Calculated properties

Hf$_2$MoSi$_2$Ta in Pmc2$_1$, (010) face, 16.5 Å film by DFT-PBEsol -> N(E) within ~0.2 eV of E$_F$ 0.477 states/eV per atom
CN$_3$Zr$_4$ in P4/mmm by DFT-HSE06 -> N(E) within ~0.2 eV of E$_F$ 0.255 states/eV per atom
HfN$_4$TiZr$_2$ in P-6m2, (11-20) face, 6.2 Å film by r2SCAN+SOC -> N(E) within ~0.2 eV of E$_F$ 0.475 states/eV per atom
Ag$_3$Al$_2$Cu in P4mm, (110) face, 4.3 Å film by HSEsol (remark: doubtful) -> N(E) within ~0.2 eV of E$_F$ 0.339 states/eV per atom
BaCuSbSn in Cmcm by DFT-HSE06 -> N(E) within ~0.2 eV of E$_F$ 0.309 states/eV per atom
Cu$_4$Si in I4/m, (110) face, 4.0 Å film by rev-vdW-DF2 -> N(E) within ~0.2 eV of E$_F$ 0.500 states/eV per atom
Al$_4$Ca$_2$CuPd in Amm2, (010) face, 6.2 Å film by DFT-PBEsol -> N(E) within ~0.2 eV of E$_F$ 0.717 states/eV per atom
AgCu$_4$Ni in P-3m1, (10-10) face, 4.5 Å film by DFT-PBEsol -> N(E) within ~0.2 eV of E$_F$ 0.551 states/eV per atom, spin polarization near the Fermi level -27.84 %, largest atomic spin magnetic moment 0.354 Bohr magnetons
ReB2-type B$_2$Ru, (10-10) face, 7.5 Å film by r2SCAN+rVV10 (remark: doubtful) -> N(E) within ~0.2 eV of E$_F$ 0.279 states/eV per atom
AgPd$_5$ in Cmmm by DFT-HSE06 -> N(E) within ~0.2 eV of E$_F$ 0.891 states/eV per atom
GaInTe in P3m1 by WC -> N(E) within ~0.2 eV of E$_F$ 0.329 states/eV per atom, ⟨v$_F$⟩ 7.901 10⁵ m/s
As$_5$BiY$_6$ in C2/m, (010) face, 6.2 Å film by DFT-r2SCAN -> N(E) within ~0.2 eV of E$_F$ 0.366 states/eV per atom
Mn$_2$Rh$_3$Sb in P-3m1 by DFT-r2SCAN -> N(E) within ~0.2 eV of E$_F$ 0.261 states/eV per atom, spin polarization near the Fermi level 81.97 %, Voigt–Reuss–Hill shear modulus 78.50 GPa, Young's modulus (Voigt–Reuss–Hill average) 206.4 GPa, elastic constant C$_{11}$ 309.8 GPa, elastic constant C$_{12}$ 131.5 GPa
AlInPt$_4$Y$_2$, thin (10-10)-oriented layer, about 8 Å thick, with Ag for the outermost Pt by HISS -> N(E) within ~0.2 eV of E$_F$ 0.435 states/eV per atom
AlCo$_3$ in P-6m2 by DFT-r2SCAN -> N(E) within ~0.2 eV of E$_F$ 0.719 states/eV per atom, ⟨v$_F$⟩ 3.070 10⁵ m/s, spin polarization near the Fermi level -49.30 %, largest atomic spin magnetic moment 1.887 Bohr magnetons
TiVN in P21/c, (100) surface, 10.0 Å film by DFT-PBEsol -> N(E) within ~0.2 eV of E$_F$ 0.775 states/eV per atom
RhTa$_5$ in Cmmm, (010) face, 20.3 Å film by DFT-HSE06 -> N(E) within ~0.2 eV of E$_F$ 0.637 states/eV per atom
CuNiPd in I4mm, (110) face, 5.6 Å film by vdW-DF-cx -> N(E) within ~0.2 eV of E$_F$ 1.596 states/eV per atom, spin polarization near the Fermi level -74.77 %, largest atomic spin magnetic moment 0.717 Bohr magnetons
Ga$_2$S$_4$Sb in I4/m, (100) face, 14.4 Å film by DFT-r2SCAN -> N(E) within ~0.2 eV of E$_F$ 0.663 states/eV per atom
NiCu2Al in I4/mmm by vdW-DF2 -> N(E) within ~0.2 eV of E$_F$ 0.410 states/eV per atom, ⟨v$_F$⟩ 7.363 10⁵ m/s
LaScGa2 in Fm-3m, (110) surface, 5.0 Å film by DFT-HSE06 -> N(E) within ~0.2 eV of E$_F$ 1.012 states/eV per atom
AuCa$_2$Ga in Amm2 by r2SCAN+SOC -> N(E) within ~0.2 eV of E$_F$ 0.732 states/eV per atom, ⟨v$_F$⟩ 4.255 10⁵ m/s
AgAlZr in I4mm, (100) face, 10.6 Å film by DFT-r2SCAN -> N(E) within ~0.2 eV of E$_F$ 0.703 states/eV per atom
Ti3TaNb2Ru6 in P-3m1, (10-10) surface, 3.8 Å film by HISS (remark: doubtful) -> N(E) within ~0.2 eV of E$_F$ 0.631 states/eV per atom
Ag2CuSbSe4 in I-42m, (100) surface, 11.5 Å film by rev-vdW-DF2 -> N(E) within ~0.2 eV of E$_F$ 0.491 states/eV per atom
GaMn$_2$Mo in Fm-3m, (110) face, 4.1 Å film by BEEF-vdW (remark: doubtful) -> N(E) within ~0.2 eV of E$_F$ 1.014 states/eV per atom, spin polarization near the Fermi level -7.03 %, largest atomic spin magnetic moment 3.274 Bohr magnetons
Ca$_3$NiPd in P2$_1$/m, (010) face, 6.2 Å film by DFT-r2SCAN -> N(E) within ~0.2 eV of E$_F$ 0.407 states/eV per atom
Co2BiO6 in P-31m, (11-20) surface, 9.7 Å film by DFT (LDA) -> N(E) within ~0.2 eV of E$_F$ 0.673 states/eV per atom, spin polarization near the Fermi level -32.98 %, largest atomic spin magnetic moment 1.104 Bohr magnetons
CoFe$_2$Ni$_2$Pt in P4mm, (110) face, 7.3 Å film by DFT-PBEsol -> N(E) within ~0.2 eV of E$_F$ 1.089 states/eV per atom, spin polarization near the Fermi level -63.44 %, largest atomic spin magnetic moment 2.994 Bohr magnetons
O$_6$Ta$_2$Ti in P4$_2$/mnm, (001) face, 13.3 Å film by DFT-HSE06 -> N(E) within ~0.2 eV of E$_F$ 0.112 states/eV per atom, spin polarization near the Fermi level 100 %, largest atomic spin magnetic moment 0.749 Bohr magnetons
ZrNbSb in I4/mmm, (001) surface, 7.4 Å film by mBEEF -> N(E) within ~0.2 eV of E$_F$ 0.578 states/eV per atom
Sc5In2Al in I4/mmm, (100) surface, 11.1 Å film by DFT-r2SCAN -> N(E) within ~0.2 eV of E$_F$ 1.271 states/eV per atom